Calculated properties

## C interstitial at the (-5 -3 4)/(-3 2 1) asymmetric GB (31°) of θ-CuAl2, site no. 3 of 95 in order of increasing energy from a machine-learning potential, 0.91 solutes per nm²
PBEsol results
remark: not checked against measurements
solute segregation energy with respect to its preferred site in bulk CuAl2 (negative = favourable): -0.47 eV